Calculated properties

Within rev-vdW-DF2, the band of the O-H stretch of hydrogen-bonded OH bonded to Si (the highest in wavenumber of 3 such; one mode per cell) at the reacting site before the step O-H* + SiMe3Cl → O-SiMe3* + HCl on a-SiO$_2$ (4.1 OH/nm²) (simulation cell of 1.5 nm²) (remark: one small patch, and a learned potential made the glass) is found to have a mean bond length ⟨r⟩ of the stretching bonds of 0.980 Å.
Within DFT-r2SCAN, an In atom (neighbours O at 2.09, 2.10, 2.12, 2.17 and 2.50 Å; nearest metal In at 3.18 Å; 2.4 Å from the defect) at an O vacancy (charge +2; the missing O was bonded to 3 In and 1 Zn; nearest metals In at 2.1 Å, Zn at 2.2 Å, In at 2.4 Å, In at 2.9 Å and Ga at 3.0 Å) in am-InGaZnO$_4$ (remark: not checked against measurements; a learned potential made the glass; without the cell's charged background, about 0.2 eV higher per unit of positive charge; with the core hole its sign may differ) is found to have an In 1s BE shift (initial state only) vs. mean In BE of the defect-free film of 0.58 eV and an In 1s BE shift (initial state only, same atom, defective minus pristine) of 0.57 eV.
Within rev-vdW-DF2, the band of the Si-H stretch of SiH3 bonded to Ge (one mode per cell) at the reacting site before the step SiH3* → SiH* + H2(g) (at two bonded surface atoms (Ge-SiH3 and Ge-H)) on H-terminated Si(110) (apart from the reaction site) (simulation cell of 1.3 nm²) (remark: not checked against measurements) is found to have an IR intensity per cell from the dynamic dipole normal to the surface of 0.0 km/mol.
Within optB88-vdW//rev-vdW-DF2, CH$_3$CH(CH)NC(CH$_3$)O(ads) on Co(0001) (remark: the same calculation in rev-vdW-DF2 missed its lab check) is found to have a formation energy relative to CH$_4$(g), NH$_3$(g), H$_2$O(g) and H$_2$(g) of 4.11 eV.
A surface O atom (bonded to H and 2 Hf; donating an H bond to O; 1.0 Å below the surface's top heavy atom; one of 3 alike) of ($\bar{1}$11) face of monoclinic-phase HfO$_2$ hydroxylated to 2.3 terminal and 2.3 bridging OH nm⁻² with 2.3 coadsorbed H$_2$O nm⁻² was studied in HSE06 ΔSCF on r2SCAN+rVV10 geometries (remark: its lab check passed, but had no case like this), where its oxygen 1s ionisation energy referred to the vacuum level and calibrated against one measured line equals 536.34 eV and its O 1s chemical shift referenced to the substrate's own O 1s line equals 1.61 eV.
One Ar atom in amorphous GeS2 (at one cell's lowest site, centred 3.77 Å from the nearest atom of the undisturbed glass, closest contact Ar to S 3.76 Å, at rest) was studied in r2SCAN+rVV10 (remark: a learned potential made the glass), where its harmonic vibrational frequency of the guest's highest mode with the glass atoms frozen equals 40 1/cm, its guest harm. vib. freq. (2nd highest, glass fixed) equals 40 1/cm and its 3rd highest guest harmonic frequency in the frozen-host approximation equals 30 1/cm.
The reaction N-H* + Ru(dmbd)(CO)3 → N-Ru(CO)3(dmbd·H)* (Ru(dmbd)(CO)3 = tricarbonyl(2,3-dimethylbutadiene)ruthenium) on non-crystalline Si$_3$N$_4$ with 4.3 surface NH$_2$ and 4.3 surface NH per square nanometer (lateral cell area 1.16 nm², under 10 Pa of gas) was studied in transition-state theory on optB88-vdW//r2SCAN+rVV10 (remark: r2SCAN+rVV10 missed its lab check on sticking probabilities; a lower path may exist; its edge-sharing tetrahedra may be unusually reactive; one patch of a glass that a learned potential made; the product can fall back, so it assumes a further step that takes 1 s; the slab has a lower form; with estimated vibrations), where its common logarithm of the net per-site reaction rate in s⁻¹ at 150 °C, competition from other reactions ignored equals -17.2, its common logarithm of the net per-site reaction rate in s⁻¹ at 250 °C, competition from other reactions ignored equals -16.5, its common logarithm of the net per-site reaction rate in s⁻¹ at 350 °C, competition from other reactions ignored equals -16.0 and its common logarithm of the net per-site reaction rate in s⁻¹ at 450 °C, competition from other reactions ignored equals -15.6.
A Si atom (bonded to 4 F) of intact adsorbed SiF4 on clean AlN(10$\bar{1}$0) surface (adsorbed at a surface density of 1.08 × 10¹⁴ per cm²) was studied in r2SCAN on r2SCAN+rVV10 geometries (remark: at best metastable, as a reacted form is lower; less sure, as electrons probably drifted into a level that the hole pulls down), where its atoms-in-molecules (AIM) charge on Si with the core vacancy present and its charge counted equals 3.54 e and its adsorbate's uptake of Bader electrons in response to core ionisation (overstates the charge transfer) equals 0.34.
Within LAK on r2SCAN geometries, an In atom (bonded to 4 O; to 6 O without the defect; 2.56 Å from the defect) at an O vacancy (charge +2; the missing O was bonded to 3 In and 1 Zn; nearest metals In at 2.1 Å, Zn at 2.5 Å, In at 2.6 Å, In at 2.6 Å and In at 3.5 Å) in In-Zn-O in the amorphous phase (In:Zn at. ratio 1:1) (remark: such values missed their lab check, which had only other elements; a learned potential made the glass; includes a lasting rearrangement of the glass) is found to have a ¹¹⁵In C_Q of -277 MHz.
Within r2SCAN+rVV10//rev-vdW-DF2, an atomic C adlayer on the Si/Ti-terminated C54-TiSi$_2$(131) surface (a < b < c) (A = 1.11 nm²) (remark: not checked against measurements; the surface itself rearranges; lies above a mixture of thinner and denser layers in rev-vdW-DF2) is found to have an integral formation energy per adsorbate at 3.6 nm⁻², CH$_4$(g)/H$_2$(g) references of 2.04 eV.
the dissociation of adsorbed PF$_3$ into adsorbed PF$_2$ and adsorbed F on the Ru/Si-terminated (110) surface of CsCl-type RuSi was studied in RPBE//rev-vdW-DF2 (remark: not checked against measurements), where its reaction energy at infinite separation of the adsorbed species equals 0.04 eV.
The F$_\text{O}$–H$_\text{i}$ pair in monoclinic ZrO$_2$ [#14] (charge 0, on the O site with 3 Zr at 2.05 to 2.16 Å, atom: Zr with 1 H at 2.01 Å, 6 O at 2.10 to 2.26 Å and 1 F at 2.20 Å, 2.0 Å from the defect) was studied in HSE06 ΔSCF on r2SCAN geometries (remark: such values missed their lab check, which had only other elements), where its E$_B$(Zr 3d) − E$_B$(Zr 3d, perfect crystal) equals -0.12 eV.
Within DFT-PBEsol, antipolar orthorhombic (Pbca) HfO$_2$ doped with 3.12 cat.% Ca, charge-compensated by oxygen vacancies on 1.56% of the O sites (in-plane cell vectors of the polar phase's (001) plane scaled by -3% biaxial strain, own orientation of lowest energy, one special quasi-random Hf$_{31}$CaO$_{63}$ cell) (remark: not checked against measurements) is found to have a computed band gap (counting any defect levels) of 3.9 eV.
Within PBE0-D3(BJ) on r2SCAN+rVV10 geometries, one HCl molecule in hydrogenated amorphous silicon carbonitride (a-SiCN:H, 39 at.% H, Si$_{36}$N$_{22}$C$_{28}$H$_{54}$ cell) (at the minimum-energy site of one simulation cell, centre 2.37 Å from the closest atom of the guest-free glass, closest contact H···N = 2.00 Å) (remark: not checked against measurements; the glass is a bond-switching model; for the intact gas, which may also react with the glass) is found to have a solution energy E$_{sol}$ (gas-phase reference, negative = bound) of -0.39 eV.
Within RPBE//r2SCAN+rVV10, the reaction Si2H6(g) → Si2H5* + H* (dissociative adsorption; Si2H5 goes to the Ga atom and H to the Si atom) at the two atoms of one dimer (bare Si and bare Ga) on bare silicon (001) wafer surface, 2×1 reconstructed (surface supercell of 2.36 nm²) (remark: r2SCAN+rVV10 missed its lab check on barriers; one fragment hasn't reached its own site) is found to have a ΔE‡ (from the adsorbed state) of 0.45 eV, a relative energy of the transition state (zero = separated reactants) of 0.53 eV and an overall barrier height, largest energy difference between any state and a later, higher one of 0.53 eV.
Within r2SCAN on r2SCAN+rVV10 geometries, a Mo atom (in ClMoO2; bonded to 2 O and Cl, and to 2 O of the surface) of the adsorbed product of the step MoO2Cl2 → MoO2Cl* + Cl* on bare wurtzite ZnO(10-10) (coverage 0.75 per nm²) (remark: the product may have lower forms) is found to have a ground-state QTAIM charge of Mo of 2.60 e.